With r²SCAN+rVV10, we obtain for a surface Ti atom (bonded to 5 O, and to F of the adsorbate; 1.6 Å below the adsorbate-free surface's top heavy atom) beside reacted HF (split into F (on Ti) and H (on O)) on hydroxylated anatase TiO2(001) at a terminal OH coverage of 4.7 nm⁻² (surface coverage 0.78 nm⁻²) (remark: the real surface's full reconstruction is left out; other products may be lower) a shortest Ti-O bond distance of 1.84 angstrom, a largest bond length d(Ti–O) of 2.13 angstrom and a Ti–F bond length to the adsorbate of 2.00 angstrom.